Calculated properties

## the reaction Mo(acac)3* → Mo(acac)2* + acac* on Mo(110) precovered with 1.1 acac per nm², 1.75 nm² cell, acac: acetylacetonate
RPBE//rev-vdW-DF2 results
remark: the barrier may be far too high, as the path may not begin at the reactant's lowest pose; the layer rearranges into a higher form than its reference, and a lower one may exist; close to its periodic image, so may depend on the cell's size; the search may have missed a lower arrangement of the layer; no saddle, and the path may rise further
E$_{max}$ of the proposed path vs. gas-phase reactant: 0.00 eV